Computed values

otherwise clean Si(001)-2×1, reaction BCl* → B* + Cl* (decomposition of an adsorbed fragment; the group's Cl moves to a surface Si atom that is two bonds from its site) bridging the two atoms of one dimer (Si and Si), 2.36 nm² cell by transition-state theory on HSE06-D3(BJ)//r²SCAN+rVV10 (remark: r2SCAN+rVV10 missed its lab check on barriers) -> decadic logarithm of the kinetic constant for passing over the barrier, k in s⁻¹, at 400 °C 3.2, decadic logarithm of the kinetic constant for passing over the barrier, k in s⁻¹, at 600 °C 5.3, decadic logarithm of the kinetic constant for passing over the barrier, k in s⁻¹, at 800 °C 6.6, decadic logarithm of the kinetic constant for passing over the barrier, k in s⁻¹, at 1000 °C 7.5